DFT results

Q: What does PBEsol give for Mg3CdO4 (P3m1) (remark: doubtful: the cell and its end members may not have kept one structure)?
A: The formation energy referenced to the P63mc phases of CdO and MgO is 30.57 meV per atom.